## LiNO3 (R-3c), +2.25% uniaxial strain along [11-20]
GGA-PBEsol results
strain-induced change in total energy: 0.953 meV per atom
longitudinal stress in uniaxial tension (+) or compression (−): 1.873 GPa